Task: estimate the vdW-DF3-opt2 result for TiNbSb (I4/mmm).
Answer: formation energy from the elements -0.39 eV/atom

Task: estimate the GGA-PBEsol result for lanthanum orthotantalate (LaTaO4) (P2/c).
Answer: calculated min. direct gap 4.102 eV

Task: estimate the r2SCAN-L result for Hf4C2SbP (P-6m2).
Answer: average volume per atom 16.2 A^3/atom

Task: estimate the r²SCAN result for CdHg5Se2Te4 (Cm).
Answer: formation energy from the elements -0.28 eV/atom

Task: estimate the r²SCAN result for BaMgAsBr (P4/nmm).
Answer: CBM effective mass 0.34 m₀

Task: estimate the GGA-PBEsol result for TaMn4Ru (F-43m).
Answer: Poisson's ratio ν_H in the Hill approximation 0.301, polycrystalline longitudinal sound velocity 6.472 km s⁻¹, v_t (polycrystal) 3.456 km s⁻¹ and θ_D from elastic constants 502.1 K

Q: What does r2SCAN+D3(BJ)-ATM give for MoSi2-type Au2Al?
A: The average volume per atom is 16.2 A^3/atom.

Task: estimate the SevenNet-l3i5 (machine-learned potential) result for VCrIr3Mn3 (P-6m2) (under uniaxial strain of +2% in the [11-20] direction).
Answer: average volume per atom 13.0 A^3/atom

Task: estimate the r²SCAN result for thortveitite (scandium pyrosilicate) (C2/m) (external pressure of 3 GPa).
Answer: calculated min. direct gap 5.214 eV

Q: What does DFT-LDA give for zinc-blende Si0.5Ge0.5 (under uniaxial strain of +3.6% in the [001] direction)?
A: The strain energy E_s is 9.679 meV per atom and the uniaxial stress (tension positive) is 4.247 GPa.

Q: What does GGA-PBEsol give for ordered Al0.5In0.5N (P-4m2)?
A: The v_t (polycrystal) is 3.776 km s⁻¹ and the θ_D from elastic constants is 536.9 K.

Q: What does SevenNet-l3i5 (machine-learned potential) give for Mg2Ta2O7 (Fd-3m) (remark: without LO-TO splitting)?
A: The highest phonon wavenumber at q = 0 (without LO–TO splitting) is 917 cm^-1.

Task: estimate the WC result for cubic cesium lead trichloride.
Answer: calculated min. direct gap 1.835 eV

Q: What does LAK give for CsCl-type PdLi (Pm-3m)?
A: The calculated electronic band gap is 0.00 eV.

Q: What does GFN1-xTB (tight binding) give for ordered GaP0.8Sb0.2 (Imm2) (biaxial ε_∥ = +1%, (100) plane)?
A: The strain energy E_s is 2.011 meV per atom and the mean biaxial stress (tension positive) is 1.328 GPa.

Q: What does r2SCAN+D3(BJ) give for H5NCl2 (Imm2) (external pressure of 8 GPa)?
A: The lowest zone-center optical phonon frequency (negative if imaginary) is 150.5 cm^-1.

Task: estimate the GGA-PBEsol result for NaAlGe (F-43m).
Answer: calculated min. direct gap 0.242 eV

Q: What does GGA-PBEsol give for Ta5Pt (Cmmm)?
A: The B_0 is 229 GPa.

Q: What does HSE give for Y2PS (C2/m)?
A: The electronic DOS in a window of about ±0.4 eV centered on the Fermi energy is 0.287 states/eV per atom.

Task: estimate the GGA-PBEsol result for Co6Zn3Si2Ge (Cmmm) (remark: doubtful: it relaxed to a cell whose proportions differ from the given one's by over 8%).
Answer: B_0 201 GPa

Task: estimate the GW (G₀W₀@r2SCAN) result for ordered Cd0.2Zn0.8S0.6Te0.4 (R3m).
Answer: calculated electronic band gap 1.48 eV

Q: What does PET-OMAD-S (machine-learned potential) give for pyrite-type RuS2 (Pa-3) (at 6 GPa) (remark: without LO-TO splitting)?
A: The highest phonon wavenumber at q = 0 (without LO–TO splitting) is 442 cm^-1.

Task: estimate the r²SCAN result for NiCu2Al (F-43m).
Answer: lowest zone-center optical phonon frequency (negative if imaginary) 177.6 cm^-1

Task: estimate the HSE12s result for CuCd2GaTe4 (I-4).
Answer: calculated electronic band gap 1.40 eV

Q: What does PET-OMat-S (machine-learned potential) give for Li2RbPSeS3 (Cm)?
A: The average volume per atom is 23.9 A^3/atom.

Q: What does r2SCAN+D3(BJ) give for SnZr3SeTe7 (Pm) (remark: without LO-TO splitting)?
A: The highest phonon wavenumber at q = 0 (without LO–TO splitting) is 230 cm^-1.

Task: estimate the TPSSh result for ordered Ga0.5Al0.5As0.5Sb0.5 (P3m1) (external pressure of 8 GPa).
Answer: calculated min. direct gap 1.199 eV

Q: What does DFT-LDA give for ordered Mg0.8Zn0.2S0.2Se0.2Te0.6 (Cm) (remark: doubtful: it includes the strain energy of another functional's geometry)?
A: The formation energy from the elements is -0.89 eV/atom.

Task: estimate the GGA-PBEsol result for RhPt2 (P-3m1).
Answer: average volume per atom 14.5 A^3/atom

Task: estimate the MS-B86bl result for Ti2MoC (C2/m).
Answer: formation energy from the elements -0.41 eV/atom

Task: estimate the vdW-DF result for RbK2I3 (P-3m1).
Answer: B_0 13 GPa

Q: What does TASK give for Ba2RuInO6 (Fm-3m) (remark: not the ground state)?
A: The magnetic moment is 0.30 μ_B/atom.